{"compound": "Ge(100)-2×1 with each dimer capped by one SH and one H and all SH aligned along one side of the row", "system": "etch step (*Ge)2(*GeH)Ge(SH) + HBr(g) → (*Ge)2(*GeH)GeBr + H2S(g) (HBr replacing SH), reactive Ge, pre-reaction bond lengths S 2.27, Ge 2.45, Ge 2.46, Ge 2.51 Å, 2.27 Å bond broken, 1.28 nm² supercell", "method": "r2SCAN+rVV10", "Ge-Br distance at the transition state (a bond that the reaction forms) [Å]": 2.81, "S-H distance at the transition state (a bond that the reaction forms) [Å]": 1.35, "bromine–hydrogen separation in the transition state for the bond that breaks [Å]": 2.59, "germanium–sulfur separation in the transition state for the bond that breaks [Å]": 2.56}